DFT results

NaCl-type lanthanum monoxide by DFT-r2SCAN → elastic modulus c$_{11}$ 264 GPa, elastic modulus c$_{12}$ 70.2 GPa, elastic modulus c$_{44}$ 50.7 GPa
ordered Hf$_{0.75}$Ti$_{0.25}$Fe [No. 123] by DFT-r2SCAN → closest Ti–Fe contact distance 2.62 angstrom, closest Hf–Fe contact distance 2.69 angstrom